DFT results

formula & space group & case & functional & result \\
\hline
CoIrScZr & F-43m, #216 & - & DFT (r2SCAN) & Fermi-level DOS including spin-orbit effects 0.33 per eV per atom; atomization energy per atom with SOC 5.90 eV atom⁻¹ \\
Au8Ge2In3 & C2/m, #12 & - & DFT (r2SCAN) & V/N 21 Å3/atom \\
MoSb2Sc6 & P-62m, #189 & 121Sb Mössbauer spectroscopy & DFT (r2SCAN) & Sb isomer shift relative to InSb 1.76 mm/s; Mössbauer quadrupole coupling of antimony -0.02 mm/s; electric field gradient V_zz at Sb 0.04 ×10²¹ V/m²; Sb-site field-gradient asymmetry parameter 0.00 \\
TiRhSi & Pnma & - & DFT (r2SCAN) & nearest-neighbour bond length d(Rh–Si) 2.38 Å; nearest-neighbour bond length d(Ti–Si) 2.68 Å \\